Calculated properties

## beta-tin monosulfide [Cmcm, orthorhombic], biaxially strained by -1% in the (010) plane
HSE results
theoretical band gap: 0.5 eV
lab value: unstrained SnS (α, herzenbergite): band gap 1.1 eV (bulk)

## tetragonal ScRuZn5 intermetallic [P4/mmm, tetragonal], biaxially strained by +1.2% in the (001) plane
DFT-LDA results
density of states within about 0.2 eV of the Fermi level: 0.617 states/eV per atom

## beta-molybdenum disilicide, under uniaxial strain of +1.5% in the [0001] direction
HSE results
theoretical smallest direct gap: 1.213 eV
energy relative to the unstrained cell: 3.511 meV/atom
uniaxial stress, positive in tension: 5.689 GPa

## orthorhombic vanadium nickel arsenide (VNiAs) [Pnma, orthorhombic], uniaxial [100] strain of +3%, laterally clamped
GGA-PBEsol results
theoretical band gap: 0.0 eV

## tetragonal plutonium platinum silicide (PuPt2Si2) [P4/nmm, tetragonal], +1.5% biaxial strain in (001), no Poisson relaxation
r²SCAN results
remark: not the ground state
net magnetic moment: 1.1 μB/atom

## ZnY2GeN4 [I-42m]
DFT-LDA results
bulk modulus: 136 GPa

## trigonal ordered Ga0.75Al0.25N [P3m1, trigonal], under uniaxial strain of +0.8% in the [0001] direction
GGA-PBEsol results
volume: 11 Å³/atom

## orthorhombic MnFe3Al2 intermetallic [Cmmm, orthorhombic], P = 4 GPa
vdW-DF2 results
density of states within about 0.2 eV of the Fermi level: 0.956 states/eV per atom
spin polarisation near the Fermi level: 40.04 %
largest spin moment on one atom: 1.430 μB